Calculated properties

1. hardystonite (Ca2ZnSi2O7): r2SCAN+rVV10 shear modulus 42 GPa, Young's modulus 111 GPa
2. Ni2ZnP (space group No. 62): DFT-r2SCAN bulk modulus K 163 GPa
3. Ba2CaP2 (space group No. 14): DFT-r2SCAN ε∞ (r2SCAN) 6.83
4. MAX-phase V2GaC, (10-10)-oriented surface: RPBE RPBE-calculated adsorption energy E_ads for CO -1.19 eV